Crystal & Space group & Method & Worst-axis ρ$_{0λ}$ [×10⁻¹⁶ Ω m²] \\
\hline
tetragonal Mg-Au-Zn compound Mg$_{3}$Au$_{2}$Zn & P4/mmm, no. 123 & r²SCAN & 11.4 \\
Pd9ZnBi2 & P4/mmm & r²SCAN & 44.6 \\
monoclinic Ca-Ag-Ga compound Ca$_{3}$Ag$_{4}$Ga$_{2}$ & C2/m, no. 12 & r²SCAN & 37.4 \\
monoclinic Ca-Pd-Ag compound Ca$_{4}$Pd$_{2}$Ag$_{5}$ & P2/m, no. 10 & r²SCAN & 22.3 \\